Fe3CoMnNi (space group P4mm) (+1.6% biaxial strain in the (001) plane) was studied in MEAM (force field), where its mean atomic volume equals 11.8 Å³/atom.
Within PET-OMat-S (machine-learned potential), α-AgSbS2 (space group C2/c) (started as C2) is found to have an energy relative to the C2/c phase of -0.350 meV/atom.
Within PBEsol, Ti2Co4AlIr (space group P4/mmm) is found to have a N(E) within ~0.2 eV of EF of 0.742 states/eV per atom.
Within HSE06, LuZnPO (space group R-3m) (-2.4% uniaxial strain along [0001]) is found to have a theoretical smallest valence-to-conduction band gap at the same k-point of 2.085 eV, an E_strain of 5.185 meV/atom and a uniaxial tensile stress (negative in compression) of -4.238 GPa.